DFT results

scalar-relativistic CCSD(T) gives an isolated pair of neutral Sb and Bi atoms (lowest electronic state found, head-on collision, by centre-of-mass energy) (remark: not checked against measurements) a distance of closest approach at 300 eV of 1.052 Å.

scalar-relativistic r2SCAN gives an isolated pair of neutral B and Mo atoms (lowest electronic state found, head-on collision, by centre-of-mass energy) (remark: not checked against measurements) a distance of closest approach at 1000 eV of 0.3789 Å and a distance of closest approach at 3000 eV of 0.2359 Å.

scalar-relativistic ωB97M-V gives a free pair of neutral neon and cobalt atoms (lowest-lying state found, central collision (b = 0), energy in the centre-of-mass frame) (remark: not checked against measurements) a distance of closest approach at 1000 eV of 0.406 Å and a distance of closest approach at 3000 eV of 0.2614 Å.

scalar-relativistic LDA predicts that a free pair of neutral tellurium and rhenium atoms (lowest-lying state found, central collision (b = 0), energy in the centre-of-mass frame) (remark: not checked against measurements) has a distance of closest approach at 1000 eV of 0.750 Å and a distance of closest approach at 3000 eV of 0.553 Å.